Within HSE06+D3(BJ), BrIN₂Zr₂ (Pmm2) is found to have a formation energy of -1.85 eV per atom.
Within MACE-MPA-0 (machine-learned potential), CdSeSnTe (I4̄m2) is found to have a formation energy of -0.36 eV per atom.
Within PBEsol, the lead tin mercury sulfide Pb₃Sn₂HgS₆ (C2/m) is found to have a formation energy of -0.44 eV per atom.
CuAlSe2 (Pmn21) was studied in AM05 (remark: doubtful: it includes the strain energy of another functional's geometry), where its formation energy equals -0.49 eV per atom.
Within r2SCAN, CoNi4Si10 (C2/m) is found to have a formation energy of -0.39 eV per atom.
intermetallic TiFeAl (I4mm) was studied in PBEsol, where its formation energy equals -0.39 eV per atom.
the vanadium nickel germanide VNiGe (P6̄2m) was studied in r2SCAN, where its formation energy equals -0.39 eV per atom.
Within rSCAN, AsKS₃ (Immm) (remark: doubtful: it includes the strain energy of another functional's geometry) is found to have a formation energy of -0.56 eV per atom.